Computed values

Calculations on an N vacancy near the interface of HfO2 on GaN(0001) (4.1 Å into the GaN from interface 1, the Ga face, (0001), of GaN against HfO2, total charge +2, reaction: H in the N vacancy → the vacancy + H on a nearby anion) with HISS + transition-state theory with a kT/h prefactor (remark: one path at one site in one model; not checked against measurements) yield a log10 kf (kf in s⁻¹, ZPE-corrected) at 125 °C of -20.5, a log10 kf (kf in s⁻¹, ZPE-corrected) at 400 °C of -6.6, a log10 kr (s⁻¹, ZPE-corrected, T = 125 °C) of -3.2 and a log10 kr (s⁻¹, ZPE-corrected, T = 400 °C) of 3.6.

Calculations on near-interfacial Cu_i defect in a SiO₂/Si₃N₄ stack (0.5 Å into the amorphous SiO2 from interface 2, bonded to 2 N + 2 O at charge +2, bonded to 1 N + 1 O + 2 Si at charge -1, Fermi level at the VBM of amorphous Si3N4, against fcc Cu) with HSE06 (remark: one site in one model; not converged with the cell's size; a hybrid's energy for a metal is a doubtful reference; not checked against measurements) yield a defect formation energy in charge state -1 of 6.13 eV.

Calculations on the elementary step CO₂* → CO* + O* on Si-terminated WSi₂(112) (tetragonal phase) at an initial O* coverage of 12.9 nm⁻² (slab area 1.24 × 10⁻¹⁴ cm² per cell) with RPBE//rev-vdW-DF2 (remark: the surface itself rearranges; the layer rearranges into a higher form than its reference, and a lower one may exist; may include a further rebuilding of the surface; the reactant is unbound in this method, so this means little) yield a reaction barrier measured from the adsorbed reactant of 1.26 eV.

With r2SCAN with half a core hole, we obtain for an O atom (neighbours Ga at 1.81 Å (which has 4 O), Ga at 1.89 Å (5 O), Ga at 2.19 Å (5 O)) in Ga₂O₃ in the amorphous state (quenched structure 6, no defects, broadening of 1 eV, energy axis shifted so the ZnO peak matches experiment) (remark: not checked against measurements; a learned potential made the glass) an O K-edge absorption cross section at the 1st of 3 peaks of 0.98 Mb, an O K-edge XANES peak height (absolute cross section, 2nd of 3 peaks) of 0.83 Mb and a maximum cross-section of the 3rd of 3 peaks in the O K-edge absorption spectrum of 0.96 Mb.